Computed values

compound, case, functional, remark, result
unmodified AlN (10-10) surface, "ordered monolayer of the carboxylic acid C5H10O2 (R-COOH → RCOO* + H*, R = butyl, H* on a surface anion), 2-molecule cell, 2.59 molecules/nm²", optB88-vdW on rev-vdW-DF2 geometries, this kind of calculation missed its lab check; such changes were mostly too negative, "work function change upon coating (vacuum level shift, no band bending) -1.61 eV"
"hydroxylated wurtzite ZnO(0001), with 5.6 bridging OH per nm²", "ordered monolayer of the silanetriol C10H7F17O3Si (O-H* + R-Si(OH)3 → O-Si(OH)2R* + H2O, R = 1H,1H,2H,2H-perfluorodecyl), 2.22 molecules per nm², 2 per cell", optB88-vdW on rev-vdW-DF2 geometries, "this kind of calculation missed its lab check; the polar slab has an unscreened field; such changes were mostly too negative; the silanes aren't cross-linked; protons moved, so the layer isn't quite the equation's product; includes a rearrangement of the surface", "work function change upon coating (vacuum level shift, no band bending) 2.47 eV"
bare Ag(111) substrate, "ordered monolayer of the carboxylic acid C12H24O2 (R-COOH → RCOO* + ½ H2, R = undecyl), 2-molecule cell, 5.56 molecules/nm²", rev-vdW-DF2, this kind of calculation missed its lab check; such changes were mostly too negative, work function difference (coated minus uncoated) -0.27 eV
unmodified NiAl (110) surface, "ordered monolayer of the phosphonic acid C12H27O3P (R-PO(OH)2 → RPO3* + H2, R = dodecyl), 2-molecule cell, 3.46 molecules/nm²", r2SCAN+rVV10 on rev-vdW-DF2 geometries, "this kind of calculation missed its lab check; such changes were mostly too negative; the molecules pull a cation off the surface, and may etch it", work function difference (coated minus uncoated) -1.40 eV